According to r2SCAN, ScHf2ZrP4 [P2/m, #10] has an elastic stiffness constant C44 of 114 GPa, an elastic stiffness constant C55 of 113 GPa, an elastic stiffness constant C66 of 84.7 GPa, an elastic stiffness constant C15 of -40.9 GPa, an elastic stiffness constant C25 of 40.7 GPa and an elastic stiffness constant C35 of -0.4 GPa.